crystal & symmetry & functional & formation enthalpy [eV/atom] \\
\hline
PuRu2 & P63/mmc & PBEsol & -0.19 \\